Calculated properties

Within HSE06 hybrid DFT, monoclinic CuAg₃Cd₂Si₂S₄Te₄ in #5 is found to have a mixing energy relative to Cu₂CdSiS₂Te₂ and Ag₂CdSiS₂Te₂ in the Fmm2 structure of 4.245 meV atom⁻¹.
Within WC, CuAgCdSiS2Te2 in C2 (remark: doubtful: it includes the strain energy of another functional's geometry) is found to have a mixing energy relative to Cu₂CdSiS₂Te₂ and Ag₂CdSiS₂Te₂ in the Fmm2 structure of -0.855 meV atom⁻¹.